orthorhombic SrNdCuS3 in Pnma was studied in r²SCAN, where its bulk modulus equals 56 GPa.
Mg2Al2Se3S2 in P-3m1 was studied in r2SCAN+rVV10, where its bulk modulus equals 41 GPa.
hexagonal Ti2IrAuAl2 in P-6m2 was studied in r²SCAN, where its bulk modulus equals 160 GPa.
orthorhombic AgB3O5 in Pna2_1 was studied in r²SCAN, where its bulk modulus equals 112 GPa.